KIrSe2 (R-3m) was studied in WC, where its hole effective mass (harmonic mean over directions) equals 0.834 m₀.

tetragonal ordered Sn0.1Si0.9 (I-4, No. 82) was studied in DFT-r2SCAN, where its hole effective mass (harmonic mean over directions) equals 0.212 m₀.

trigonal BaCa2Mg6Sb6 (P-31m, No. 162) was studied in MS0, where its hole effective mass (harmonic mean over directions) equals 0.256 m₀.

Au2GeO3 (Cc) was studied in DFT-PBEsol (remark: doubtful), where its hole effective mass (harmonic mean over directions) equals 1.498 m₀.

monoclinic ordered In0.5Ga0.5VO4 (C2/m, No. 12) was studied in DFT-PBEsol (remark: doubtful), where its hole effective mass (harmonic mean over directions) equals 1.873 m₀.

Within rev-vdW-DF2, rhombohedral ordered In0.5Ga0.5S (R3m, No. 160) is found to have a hole effective mass (harmonic mean over directions) of 0.274 m₀, a Voigt–Reuss–Hill shear modulus of 17.79 GPa, a VRH-averaged elastic modulus E of 44.59 GPa, an elastic constant C11 of 87.11 GPa and an elastic constant C12 of 24.97 GPa.

Within DFT-PBEsol, KNaAsH (P3m1) is found to have a hole effective mass (harmonic mean over directions) of 0.864 m₀, a Voigt–Reuss–Hill shear modulus of 8.90 GPa, a VRH-averaged elastic modulus E of 22.87 GPa, an elastic constant C11 of 43.68 GPa and an elastic constant C12 of 17.01 GPa.

monoclinic NaAgLi2ZrO4 (Cm, No. 8) was studied in DFT-r2SCAN (remark: doubtful), where its hole effective mass (harmonic mean over directions) equals 2.865 m₀.

Within DFT-PBEsol, Pb5SSe4 (R3m) is found to have a hole effective mass (harmonic mean over directions) of 0.525 m₀.

monoclinic K2AcLaS4 (P2/m, No. 10) was studied in r2SCAN+D3(BJ), where its hole effective mass (harmonic mean over directions) equals 0.818 m₀.

Ca6SSe3Te2 (C2/m) was studied in DFT-PBEsol, where its hole effective mass (harmonic mean over directions) equals 0.361 m₀, its Voigt–Reuss–Hill shear modulus equals 31.61 GPa, its VRH-averaged elastic modulus E equals 77.81 GPa, its Poisson's ratio (Voigt–Reuss–Hill average) equals 0.231 and its longitudinal acoustic velocity (polycrystalline average) equals 4.776 km/s.

Within DFT (LDA), cubic NbOsBi (F-43m, No. 216) (remark: doubtful: the gap is so narrow that the bands may be inverted) is found to have a hole effective mass (harmonic mean over directions) of 0.522 m₀.

Within GFN1-xTB (tight binding), tetragonal B7N4P3 (I-4m2, No. 119) (remark: doubtful) is found to have a hole effective mass (harmonic mean over directions) of 0.519 m₀.

rhombohedral CdLa2PbO6 (R3, No. 146) was studied in DFT (LDA) (remark: doubtful), where its hole effective mass (harmonic mean over directions) equals 1.964 m₀.

Within WC, rhombohedral RbAg2RhF6 (R-3, No. 148) (remark: doubtful) is found to have a hole effective mass (harmonic mean over directions) of 9.033 m₀.

orthorhombic Ag2FeSiS4 (Fmm2, No. 42) was studied in TM (remark: doubtful), where its hole effective mass (harmonic mean over directions) equals 4.147 m₀.

cubic BNbO4 (F-43m, No. 216) was studied in BLYP (remark: doubtful), where its hole effective mass (harmonic mean over directions) equals 2.033 m₀.

Within DFT-PBEsol, SrBi2In2O7 (R32) is found to have a hole effective mass (harmonic mean over directions) of 2.539 m₀.

Within DFT-PBEsol, rhombohedral Cd6ZnS2Se5 (R3m, No. 160) is found to have a hole effective mass (harmonic mean over directions) of 0.194 m₀, a Voigt–Reuss–Hill shear modulus of 17.13 GPa, a VRH-averaged elastic modulus E of 46.61 GPa, an elastic constant C11 of 82.52 GPa and an elastic constant C12 of 43.00 GPa.

YLu2F3Br6 (C2/m) was studied in HSE06+D3(BJ) (remark: doubtful), where its hole effective mass (harmonic mean over directions) equals 1.266 m₀.

Mg2AlGa3O8 (R-3m) was studied in DFT-PBEsol, where its hole effective mass (harmonic mean over directions) equals 1.410 m₀, its Voigt–Reuss–Hill shear modulus equals 82.28 GPa, its VRH-averaged elastic modulus E equals 214.0 GPa, its largest normal-mode wavenumber at the simulation cell's Brillouin-zone center equals 692.4 cm^-1, its ΔE_mix vs. Fd-3m MgAl2O4 and Fd-3m MgGa2O4 equals 5.045 meV atom⁻¹ and its Poisson's ratio (Voigt–Reuss–Hill average) equals 0.300.

Within DFT-PBEsol, monoclinic ordered CuIn0.5Ga0.5O2 (P2/m, No. 10) (remark: doubtful) is found to have a hole effective mass (harmonic mean over directions) of 1.144 m₀.

triclinic ordered Al0.75Ga0.25Se2 (P1, No. 1) was studied in HSE06+D3(BJ), where its hole effective mass (harmonic mean over directions) equals 1.603 m₀, its Voigt–Reuss–Hill shear modulus equals 15.90 GPa, its VRH-averaged elastic modulus E equals 39.58 GPa, its largest normal-mode wavenumber at the simulation cell's Brillouin-zone center equals 462.1 cm^-1, its ΔE_mix vs. P-1 GaSe2 and P-1 AlSe2 equals 0.871 meV atom⁻¹ and its Poisson's ratio (Voigt–Reuss–Hill average) equals 0.245.

rhombohedral Cd6ZnTe7 (R3m, No. 160) was studied in r2SCAN+rVV10, where its hole effective mass (harmonic mean over directions) equals 0.223 m₀.